Computed values

Task: estimate the r²SCAN result for BaSrPdO4 (space group I4mm, No. 107).
Answer: volume per atom 14.7 Å3/atom